Calculated properties

Formula & Symmetry & Case & Functional & Result \\
\hline
PtNi3Ge2 & P4mm & - & mBEEF & cell volume per atom 12.6 A^3/atom \\
monoclinic Mg$_{2}$TaN$_{3}$ (magnesium tantalum nitride) & C2/c & - & MACE-MPA-0 (machine-learned potential) & E$_{form}$ -1.16 eV per atom \\
Pb2CoWO6 (lead cobalt tungstate) & C2/m & - & CHGNet 0.3.0 (machine-learned potential) & bulk elastic modulus 119 GPa \\
monoclinic VTeS & P2/m & ferromagnetic & HSE06+D3(BJ) & cell volume per atom 19.9 A^3/atom \\
tetragonal Zr$_{2}$VSb (zirconium vanadium antimonide) & P4/mmm & in the Zr$_{2}$NbSb lattice & BLYP & electronic density of states near the Fermi level (within about 0.2 eV) 0.857 states/eV per atom; mean carrier speed at the Fermi energy 2.855 10⁵ m/s \\
Ti5WCo4 & P4/mmm & at 5 GPa & PBEsol & cell volume per atom 12.9 A^3/atom \\
orthorhombic PbAl$_{2}$ZrO$_{6}$ (lead aluminum zirconium oxide) & Amm2 & - & PBEsol & transverse wave speed c$_{T}$ in a polycrystalline solid 3.418 km s⁻¹; Debye temperature Θ$_{D}$ from the average sound velocity 507.4 K \\
HfCr4Al3 & P4/mmm & - & PBEsol & bulk elastic modulus 135 GPa \\